{"formula": "Cd2HgS3", "sg": "P63mc", "xc": "r2SCAN+D4", "mean atomic volume [Å3/atom]": 25.3}
{"formula": "Zn₂Pb₃S₅", "sg": "C2/m, No. 12", "xc": "PET-OMAD-S (machine-learned potential)", "mean atomic volume [Å3/atom]": 24.2}
{"formula": "CaAg₄P₂", "sg": "R3̄m, No. 166", "xc": "HSE12s+SOC", "mean atomic volume [Å3/atom]": 19.1}
{"formula": "Al₃Rh", "sg": "Pm3̄n, No. 223", "xc": "DFT-PBEsol", "mean atomic volume [Å3/atom]": 14.4}
{"formula": "GaSb₄P₂As₃", "sg": "Imm2, No. 44", "xc": "SOGGA", "mean atomic volume [Å3/atom]": 26.6}
{"formula": "Al₅P₄As", "sg": "I4̄m2, No. 119", "case": "P = 4 GPa", "xc": "revTPSS", "mean atomic volume [Å3/atom]": 20.1}
{"formula": "Sc₃RbK₂Te₆", "sg": "Cm, No. 8", "xc": "DFT-PBEsol", "mean atomic volume [Å3/atom]": 32.0}
{"formula": "Sr2TeI2", "sg": "P-3m1", "xc": "HSE06+D3", "mean atomic volume [Å3/atom]": 43.1}
{"formula": "SnGe₄C", "sg": "I4̄m2, No. 119", "case": "under biaxial strain of +0.75% in the (001) plane", "xc": "PET-OMAD-S (machine-learned potential)", "mean atomic volume [Å3/atom]": 20.5}
{"formula": "half-Heusler CuCdSb", "xc": "PET-OMat-S (machine-learned potential)", "mean atomic volume [Å3/atom]": 21.5}
{"formula": "FeCo₄Sc₅", "sg": "P4/mmm, No. 123", "xc": "DFT (r2SCAN)", "mean atomic volume [Å3/atom]": 15.9}
{"formula": "Ge₇S₅Se₂", "sg": "R3̄m, No. 166", "xc": "hybrid DFT (HSE06)", "mean atomic volume [Å3/atom]": 20.4}
{"formula": "HfCu3S4", "sg": "P-43m", "xc": "HISS", "mean atomic volume [Å3/atom]": 22.3}
{"formula": "Ga₂Rh₄Ba₂AsP", "sg": "Amm2, No. 38", "xc": "DFT-PBEsol", "mean atomic volume [Å3/atom]": 20.1}
{"formula": "MoLuO₄I", "sg": "C2/m, No. 12", "xc": "DFT-PBEsol", "mean atomic volume [Å3/atom]": 18.5}
{"formula": "VPt5", "sg": "P4/mmm", "xc": "MACE-MPA-0 (machine-learned potential)", "mean atomic volume [Å3/atom]": 15.3}